According to GGA-PBE, an atomically thin sheet of TiSnSe4 (+2.4% biaxial strain in its plane) has a workfunction of 5.96 eV. At the r²SCAN level, ordered In0.5Al0.5As0.25Sb0.75 (space group Imm2) shows a formation energy of -0.02 eV atom⁻¹. According to WC, Co3Pt2Ni3 (space group P4mm) has a DOS within ~0.2 eV of E_F of 1.153 states/eV per atom, a spin polarization around the Fermi energy of -56.65 % and a maximum site-projected spin moment of 1.797 Bohr magnetons. At the HSE06@PBE level, B-Nb2O5 (space group C2/c) shows a theoretical band gap E_g of 4.47 eV. Experimentally, Nb2O5 (phase not stated) has a band gap of 3.4 eV (n-type).